Computed values

divanadium nitride [P3̄1m, #162], Fe impurity, rich limits set by the pure elements or spontaneous vacancies, ignoring other compounds
functional: PBEsol on r2SCAN geometries
remark: the same calculation in r2SCAN missed its lab check
equilibrium activation energy of diffusion by V vacancies, from its most stable site (V-rich): 5.12 eV
equilibrium activation energy of diffusion by V vacancies, from its most stable site (N-rich): 3.44 eV